[SevenNet-0+D3(BJ) (machine-learned potential)] ordered Hf0.5Ti0.5O2 [Cm], Va_Hf⁰ (site 2 of 2), 36-site supercell, all Δμ = 0 relative to the elemental phases: formation enthalpy = 16.43 eV